At the r²SCAN+rVV10 level, Zr-terminated CaZrO<sub>3</sub>(010) covered by Ta(110) (remark: this method failed a lab check: a work of adhesion's change between two substrates) shows a separation work of 2.21 J m-2, an adhesion energy W<sub>ad</sub> (capped at twice the metal's surface energy) of 2.21 J m-2 and a Young's contact angle of 103 deg.